S on Ge's site next to a vacancy of Ge in diamond-cubic Ge (Fd-3m) (at the measured lattice, charge +1, spin 1/2, about Cs symmetry, nucleus: Ge with 4 Ge at 2.44 to 2.48 Å, 5.85 Å from the atom with the most spin, mean of 2 alike) was studied in DFT-HSE06 (remark: probably depends on the cell's size; sensitive to the k-mesh; rough, as it's sensitive to the k-mesh; the isotropic part lacks core polarization), where its a<sub>iso</sub>(⁷³Ge) equals -10.6 MHz and its anisotropic ⁷³Ge hyperfine coupling constant b (A∥ = a + 2b) equals -2.27 MHz.